1. CaCu₂S₄Si (I4̄2m, no. 121): mTASK (remark: doubtful) average electron effective mass 0.65 m_0
2. Cd₂Pb₂S₃Te (R3m, no. 160): HISS average electron effective mass 0.74 m_0
3. PbCd4SeTe4 (R3m): PBEsol+D3(BJ) average electron effective mass 0.27 m_0
4. GeIKO₆ (P312, no. 149): OFR2 average electron effective mass 0.61 m_0
5. CdS₄Sr₃ (Pm3̄m, no. 221): DFT (r2SCAN) average electron effective mass 0.11 m_0
6. Bi₂ClInSe₄ (C2/m, no. 12): DFT (r2SCAN) (remark: doubtful: it relaxed to a cell whose proportions differ from the given one's by over 8%) average electron effective mass 0.28 m_0
7. HfPtS₈Zr₂ (C2/m, no. 12): MVS (remark: doubtful) average electron effective mass 0.48 m_0
8. AgRbSe₂Zn (Cmme, no. 67): HISS average electron effective mass 0.27 m_0